- Sc₂AlGaN₄ [Cm]: WC reciprocal of the direction-averaged inverse hole effective mass 0.426 m0
- Hf₂ZrTiN₄ [P-1], oxygen replacing nitrogen (next to 3 Hf, 1 Ti and 2 Zr), 1-in-16 replacement: r2SCAN DOS near EF (about ±0.4 eV) 0.358 states/eV per atom
- Hf₃ZrS₄Te₄ [Cm]: rSCAN DOS near EF (about ±0.4 eV) 0.163 states/eV per atom
- PdTa₂S₃Se₃, phosphorus replacing selenium (site 1 of 3) in a sheet, 1-in-9 replacement: PBEsol workfunction 5.5 eV
- Cu₃Al (100) [Pmmn], 8.3 Å thick film: LDA (remark: doubtful: it includes the strain energy of another functional's geometry) specific surface energy 1.7 J/m2
- Al₄AsPSb₂ [Pm]: HSE03 computed band gap 0.9 eV
- AlVC₂ (10-10) [P6₃mc], 8.6 Å thick film: PBEsol ionization energy 5.2 eV
- Pt₂GeSi, slab model of the (100) surface, t_film ≈ 8 Å, surface ∥ parent {110}_tet, Sn replacing the outermost Ge: PBE DOS near EF (about ±0.2 eV) 0.364 states/eV per atom
- InAlAs₂ (11-20) [P3m1], 4.1 Å thick film: MS2 (remark: doubtful: it includes the strain energy of another functional's geometry) specific surface energy 0.5 J/m2
- ScGe₂SbTe₅ [P3m1], titanium replacing scandium, 1-in-4 replacement: PBE0 computed ε(lowest unoccupied) − ε(highest occupied) 0.000 eV, net μ_spin per cell 1 μB, max. atomic spin moment ms 0.950 μB
- SnGe2Si3N8 [C2], neutral Si vacancy (site 2 of 2), 28-atom cell: PBE net μ_spin per cell 4.001 μB, max. atomic spin moment ms 0.527 μB
- TaTi3Si3Ge [Pmm2]: r2SCAN+SOC DOS near EF (about ±0.4 eV) 0.523 states/eV per atom
- Ge₃C₂S₂ [P3], neutral missing sulfur atom (3-fold site), 28-atom supercell, elemental reference states: SevenNet-0 (machine-learned potential) (remark: doubtful: the cells may differ in a second way, such as a distortion that only some of them made, so their differences needn't come from the stated change) formation energy E_f 0.2 eV
- VSnS4 [P2/m], sheet, 1 layer: LDA DOS near EF (about ±0.2 eV) 0.440 states/eV per atom, spin polarization ratio near the Fermi energy 34.34 %, max. atomic spin moment ms 0.693 μB
- WMoN₂ [P3m1]: PBE a-axis lattice constant 2.938 Å, cell length c 6.358 Å
- KAlTe2 [I4/mcm]: PBE+D3(BJ) formation energy per atom -0.8 eV per atom
- Sb2Te3, Br substituting for Te (6-fold site) in a sheet, 8.33% Br: PW91 workfunction 3.9 eV
- gamma-LiBO₂ (110), 6.0 Å thick film: PBE mean nearest-neighbour distance 1.536 Å, z_max − z_min of the slab's atomic positions 5.024 Å, minimum nearest-neighbour distance 1.326 Å
- Ir₃Co₃Al₂ [P-6m2], nickel replacing cobalt, 16.7% Ni doping: PBE DOS near EF (about ±0.4 eV) 1.199 states/eV per atom, spin polarization ratio near the Fermi energy -28.27 %, net μ_spin per cell 6.086 μB, max. atomic spin moment ms 1.221 μB
- CuNiS2 [P3m1], Pt substituting for Ni (site 3 of 3), 1 in 9: PBEsol DOS near EF (about ±0.4 eV) 0.495 states/eV per atom
- TiRu₂Cu (110) [P4/mmm], 4.3 Å thick film: LDA DOS near EF (about ±0.2 eV) 0.935 states/eV per atom
- Cs₂PbCdBr₂Cl₄ [P4/mmm]: PBE (remark: doubtful: the cell and its end members may not have kept one structure) ΔH_mix relative to Cs₂PbCdCl₆ (P4/mmm) and Cs₂PbCdBr₆ (P4/mmm) 2.336 meV atom⁻¹
- 1T-NbSe₂, freestanding sheet, 4 layers thick: PBE+D3(BJ) DOS near EF (about ±0.2 eV) 0.559 states/eV per atom
- TaVWSi6 [I4mm], (110) surface, 9.0 Å film: BLYP workfunction 3.6 eV